Simulation summary

Formula & Symmetry & Theory & Remark & Result \\
\hline
Cd2 F9 Sr1 Tl3 & P-3m1 & DFT-r2SCAN & - & electron effective mass in the ab plane 0.61 m_0; electron m* (∥ c) 0.58 m_0 \\
YTeS & Immm & r2SCAN+rVV10 & - & principal EFG component Vzz at the Y site -3.09 ×10²¹ V/m²; yttrium electric field gradient (EFG) asymmetry parameter 0.17; principal EFG component Vzz at the Te site 63.9 ×10²¹ V/m²; tellurium electric field gradient (EFG) asymmetry parameter 0.22; principal EFG component Vzz at the S site 2.07 ×10²¹ V/m²; sulfur electric field gradient (EFG) asymmetry parameter 0.75 \\
Ca2RhH5 & I4mm & DFT-r2SCAN & - & band-gap shift per unit pressure 6.2 meV/GPa; calculated band gap volume deformation potential -0.33 eV; calculated direct band gap deformation potential ∂Eg,dir/∂ln V -0.33 eV; bulk modulus (K) 53.2 GPa \\
F9 K3 Na2 Rh1 & C2/m & DFT-r2SCAN & - & magnetic transition temperature (MFA) 2.1 K; Curie–Weiss temperature -2.1 K; bandwidth of spin-wave excitations 1.1 meV; maximum magnon velocity 0.98 km s⁻¹ \\
C26H16N6 & P-1 & r2SCAN+rVV10 & - & calculated bandgap energy 2.09 eV \\
ScTiRh2 & P4/mmm & DFT-r2SCAN & - & plasma frequency ωp 5.15 eV; Fermi-surface rms average of vF 4.15 ×10⁵ m/s; ρ0λ product 8.29 ×10⁻¹⁶ Ω m²; lowest free-carrier plasma energy 4.26 eV; ωp,max 5.54 eV; ρ × λ (best axis) 7.13 ×10⁻¹⁶ Ω m² \\
Ag1 Ni1 Y2 & P21/m & DFT-r2SCAN & - & minimum nickel–silver bond distance d_min 2.79 Å; minimum yttrium–nickel bond distance d_min 2.91 Å \\
CrAsO4 & Cmmm & DFT-HSE06 & - & largest unsigned sphere-projected magnetic moment among chromium sites 2.39 Bohr magnetons \\
Mg2 Pd3 Zn4 & C2/m & DFT-r2SCAN & - & imaginary part of the interband dielectric function at 0.5 eV 94; imaginary part of the interband dielectric function at 0.75 eV 45; imaginary part of the interband dielectric function at 1 eV 29; imaginary part of the interband dielectric function at 1.25 eV 21; imaginary part of the interband dielectric function at 1.5 eV 18; imaginary part of the interband dielectric function at 2 eV 11 \\
B2 Ir5 Mg2 P1 & P4/mbm & DFT-r2SCAN & - & D(EF) with spin-orbit interaction 0.26 per eV per atom; E_coh with spin-orbit coupling 5.62 eV per atom \\
Co1 Hf1 Ta1 & Fmmm & DFT-r2SCAN & - & stiffness matrix element C11 297 GPa; stiffness matrix element C12 116 GPa; stiffness matrix element C13 113 GPa; stiffness matrix element C22 291 GPa; stiffness matrix element C23 188 GPa; stiffness matrix element C33 259 GPa \\
CsNaB2Br8 & P-3 & r2SCAN+rVV10 & - & electron effective mass in the ab plane 1.2 m_0; electron m* (∥ c) 1.4 m_0 \\
Mg8 Pd2 Si1 & C2/m & DFT-r2SCAN & - & principal EFG component Vzz at the Si site -1.49 ×10²¹ V/m²; silicon electric field gradient (EFG) asymmetry parameter 0.21 \\
Sc1 Sn1 Zn1 & P63/mmc & DFT-r2SCAN & - & formation energy per atom -0.51 eV per atom \\
Cl4 Rb2 Zn1 & Pnma & r2SCAN+rVV10 & - & average Bader volume of Rb 28.2 Å3; average Bader volume of Zn 12.2 Å3; average Bader volume of Cl 34.0 Å3 \\
Mg1 Pt4 Sr1 & F-43m & DFT-r2SCAN & - & imaginary part of the interband dielectric function at 3 eV 9.9; imaginary part of the interband dielectric function at 5 eV 5.3 \\
Ca3 La1 Zn8 & P3m1 & DFT-r2SCAN & metallic, and in good metals electrons carry most of the heat & Pugh's ratio B/G 1.69; longitudinal acoustic velocity 4.27 km s⁻¹; transverse sound velocity 2.46 km s⁻¹; average elastic wave velocity vm 2.73 km s⁻¹; T_Debye 300 K; minimum lattice thermal conductivity κ_min 0.70 W/m·K \\
Ca1 Cu2 Sr1 & Amm2 & DFT-r2SCAN & - & stiffness matrix element C11 63.8 GPa; stiffness matrix element C12 24.5 GPa; stiffness matrix element C13 23.5 GPa; stiffness matrix element C22 53.0 GPa; stiffness matrix element C23 24.9 GPa; stiffness matrix element C33 37.1 GPa \\
C3H11IN2 & P21/c & r2SCAN+rVV10 & - & density of states effective mass for electrons 4.4 m_0; Nc at 300 K 2.3e+20 cm⁻³; energy separation to the next conduction band 0.00 eV; mh 4.1 m_0; DOS effective mass m*_DOS (holes) 10 m_0; effective density of states in the valence band at 300 K 7.9e+20 cm⁻³ \\
Ba2 Ga3 In4 Sn1 & P-4m2 & DFT-r2SCAN & - & incompressibility 44 GPa \\
Pt4 Rh4 W1 & P1 & DFT-r2SCAN & - & principal EFG component Vzz at the W site -2.87 ×10²¹ V/m²; tungsten electric field gradient (EFG) asymmetry parameter 0.86 \\
K2NiNp3O12 & C2/m & DFT-r2SCAN & - & net magnetization 0.17 μB/atom \\
Hf1 O8 Sr1 V2 & C2/m & DFT-HSE06 & - & calculated minimum direct band gap 4.72 eV; calculated band gap with SOC 4.61 eV; calculated minimum direct band gap with spin-orbit coupling 4.72 eV \\
Fe1 Ni1 P1 & P4/nmm & DFT-r2SCAN & - & spectral reflectance R(λ) at 450 nm 49 %; spectral reflectance R(λ) at 550 nm 52 %; spectral reflectance R(λ) at 633 nm 55 %; spectral reflectance R(λ) at 650 nm 55 % \\
Cl2 I1 Ti1 & Amm2 & r2SCAN+U+rVV10 & - & ΔE_hull 45 meV/atom; theoretical density 3.37 g cm⁻³; DFT+SOC formation energy -1.527 eV per atom \\
Ag5 Ga2 & C2/c & DFT-r2SCAN & - & density of electronic states at εF 0.26 per eV per atom \\
At4 Au2 Cd1 & I-42m & r2SCAN+rVV10 & - & density of states effective mass for electrons 0.064 m_0; Nc at 300 K 4e+17 cm⁻³; energy separation to the next conduction band 1.91 eV; mh 0.67 m_0; DOS effective mass m*_DOS (holes) 1.2 m_0; effective density of states in the valence band at 300 K 3.1e+19 cm⁻³ \\
C11H13ClN2O & P-1 & r2SCAN+rVV10 shifted to the HSE06 gap & - & refractive index at 589 nm in a direction 20° from the a axis 1.54; refractive index at 589 nm for light polarized at 31° to b 1.90; refractive index at 589 nm for light polarized at 59° to b 2.04 \\
Zr6TiZn5 & Cmmm & DFT-r2SCAN & - & maximum local spin magnetic moment μ_spin within a sphere 1.54 Bohr magnetons \\
Pt5 V2 W1 & Pbam & DFT-r2SCAN & - & maximum local spin magnetic moment μ_spin within a sphere 1.45 Bohr magnetons; energy of the lowest competing magnetic order relative to the lowest altermagnetic order -42 meV per magnetic atom \\
Ga1 Ge3 Pt4 Y2 & P-4m2 & DFT-r2SCAN & - & incompressibility 146 GPa \\
La2PtCu3 & Fmmm & DFT-r2SCAN & - & spectral reflectance R(λ) at 450 nm 48 %; spectral reflectance R(λ) at 550 nm 41 %; spectral reflectance R(λ) at 633 nm 50 %; spectral reflectance R(λ) at 650 nm 56 % \\